| formula | theory | remark | computed energy gap [eV] | experimental value |
|---|---|---|---|---|
| orthorhombic Ag8GeS6 | AM05 | it relaxed far from the starting structure | 0.66 | band gap 1.4 eV (single crystal) |